Simulation summary

Pd4AgAl5 [P4/mmm] | DFT-r2SCAN | resistivity from phonons at 300 K (in the basal plane) 8.179 μΩ cm | resistivity from phonons at 300 K (along c) 10.21 μΩ cm | electron-phonon coupling constant λ 0.409 | electrons' mean free path at 300 K 14.08 nm
LaHf2Zn [P4/mmm] | DFT-r2SCAN | resistivity from phonons at 300 K (in the basal plane) 39.88 μΩ cm | resistivity from phonons at 300 K (along c) 62.21 μΩ cm | electron-phonon coupling constant λ 0.511 | electrons' mean free path at 300 K 4.174 nm
YPt2Cu [I4/mmm] | DFT-r2SCAN | resistivity from phonons at 300 K (in the basal plane) 10.19 μΩ cm | resistivity from phonons at 300 K (along c) 10.40 μΩ cm | electron-phonon coupling constant λ 0.210 | electrons' mean free path at 300 K 15.63 nm
vanadium monoboride [I4_1/amd] | DFT-r2SCAN | resistivity from phonons at 300 K (in the basal plane) 13.72 μΩ cm | resistivity from phonons at 300 K (along c) 12.46 μΩ cm | electron-phonon coupling constant λ 0.233 | electrons' mean free path at 300 K 11.07 nm; vs experiment: VB (Cmcm): resistivity 35 μΩ cm (293 K)
ZrMoCN [P31m] | DFT-r2SCAN | resistivity from phonons at 300 K (in the basal plane) 142.2 μΩ cm | resistivity from phonons at 300 K (along c) 142.9 μΩ cm | electron-phonon coupling constant λ 1.012 | electrons' mean free path at 300 K 1.510 nm
WMo6 [R-3m] | DFT-r2SCAN | resistivity from phonons at 300 K (in the basal plane) 6.028 μΩ cm | resistivity from phonons at 300 K (along c) 6.213 μΩ cm | electron-phonon coupling constant λ 0.390 | electrons' mean free path at 300 K 13.03 nm
V6CN2 [P312], on the lattice of Ta6CN2 | DFT-PBEsol | resistivity from phonons at 300 K (in the basal plane) 135.9 μΩ cm | resistivity from phonons at 300 K (along c) 65.54 μΩ cm | electron-phonon coupling constant λ 0.607 | electrons' mean free path at 300 K 1.753 nm
Mo6IrPt [P4/mmm] | DFT-r2SCAN | resistivity from phonons at 300 K (in the basal plane) 19.91 μΩ cm | resistivity from phonons at 300 K (along c) 24.11 μΩ cm | electron-phonon coupling constant λ 1.165 | electrons' mean free path at 300 K 3.160 nm
MgCu2B2 [I4/mmm] | DFT-r2SCAN | resistivity from phonons at 300 K (in the basal plane) 16.92 μΩ cm | resistivity from phonons at 300 K (along c) 13.80 μΩ cm | electron-phonon coupling constant λ 0.520 | electrons' mean free path at 300 K 8.463 nm
anti-CdI2-type dititanium monoxide | DFT-PBEsol | resistivity from phonons at 300 K (in the basal plane) 33.19 μΩ cm | resistivity from phonons at 300 K (along c) 13.96 μΩ cm | electron-phonon coupling constant λ 0.269 | electrons' mean free path at 300 K 7.139 nm
TaNbCSn [P-3m1] | DFT-r2SCAN | resistivity from phonons at 300 K (in the basal plane) 13.96 μΩ cm | resistivity from phonons at 300 K (along c) 32.07 μΩ cm | electron-phonon coupling constant λ 0.470 | electrons' mean free path at 300 K 7.053 nm
Ni6BSi2 [P-62m] | DFT-PBEsol | resistivity from phonons at 300 K (in the basal plane) 24.99 μΩ cm | resistivity from phonons at 300 K (along c) 13.98 μΩ cm | electron-phonon coupling constant λ 0.334 | electrons' mean free path at 300 K 6.416 nm